Computed values

At the RPBE level, the Σ89 (850)[001] symmetric tilt grain boundary in fcc Ir (remark: not checked against measurements) shows a W_sep (work of separation) of 3.73 J/m^2.
According to DFT (r2SCAN), the Σ59(7-13)[11-2] symmetric tilt GB in fcc Al (remark: not checked against measurements) has a W_sep (work of separation) of 1.67 J/m^2.